DFT results

Task: estimate the HSE06 hybrid DFT result for N on O's site next to a vacancy of Zn in wurtzite ZnO [P63mc] (charge 0, spin 1/2, about C1 symmetry, nucleus: Zn with 3 O at 1.96 to 2.02 Å and 1 N at 1.99 Å, 1.99 Å from the atom with the most spin) (remark: this charge is never the stable one; the isotropic part lacks core polarization).
Answer: isotropic hyperfine coupling constant of ⁶⁷Zn -11.5 MHz and ⁶⁷Zn dipolar hyperfine coupling T (A∥ = a_iso + 2T) 1.98 MHz